{"formula": "NbPd", "sg": "P4/mmm", "xc": "r2SCAN meta-GGA", "spread of the superconducting gap over the Fermi surface in r2SCAN [%]": 100, "coherence length without defects in r2SCAN [nm]": 250, "London penetration depth without defects in r2SCAN [nm]": 37, "product of λ and the phonons' mean square energy in r2SCAN [meV²]": 187, "logarithmic mean energy of the phonons that couple in r2SCAN [meV]": 17.1, "thermodynamic critical field at 0 K [mT]": 28}